formula & symmetry & system & theory & remark & calculated E$_{gap}$ [eV] \\
\hline
BaBeSi2Te6 & I4/mcm & - & r2SCAN+rVV10 & - & 1.1 \\
double perovskite Ba$_{2}$LuNbO$_{6}$ & - & start: r²SCAN & GW (G0W0 from r2SCAN) & - & 4.9 \\
Eu$_{2}$BeSi$_{3}$ & Imm2 & - & r²SCAN & - & 0.0 \\
ThGe$_{2}$O$_{6}$ & C2/m & - & HSE & - & 5.6 \\
SmCuS$_{2}$ & P2$_{1}$/c & - & GGA-PBE & 4f levels left out & 1.1 \\
ScSiBO$_{5}$ & C2/c & - & HSE & - & 6.1 \\
Ti3Fe3CoAl & R3m & - & HSE & - & 0.6 \\
NiTc$_{2}$O$_{8}$ & P$\bar{3}$m1 & - & r2SCAN+U & - & 3.5 \\
P$_{2}$NH$_{3}$S$_{2}$ & P1 & - & HSE & - & 3.3 \\
CaBe(CO$_{3}$)$_{2}$ & I$\bar{4}$2d & - & an optimally tuned hybrid & - & 9.8 \\
CsRhF$_{4}$ & P4/mbm & - & HSE & - & 2.6 \\
ScHCl$_{2}$ & Immm & - & HSE & - & 3.6 \\